Within r2SCAN meta-GGA, clinopyroxene NaMnGe2O6 is found to have a bulk modulus of 93 GPa. Within r2SCAN meta-GGA, lithium hexatitanate (C2/m) is found to have a bulk modulus of 141 GPa. Within r²SCAN+rVV10, OsSbS (P2_1/c) is found to have a bulk modulus of 165 GPa. Cs2SnGe3O9 (P63/m) was studied in r2SCAN meta-GGA, where its bulk modulus equals 73 GPa.